DFT results

formula & space group & system & theory & lowest optical phonon at the zone centre (negative if imaginary) [cm⁻¹] & mean electronic relative permittivity & long-wavelength refractive index (mean over directions) & birefringence (extraordinary less ordinary index) \\
\hline
tetragonal Li$_2$CdSnS$_4$ & No. 121 & under biaxial strain of +1.5% in the (001) plane & r²SCAN & 72.68 & 4.730 & 2.175 & -0.101 \\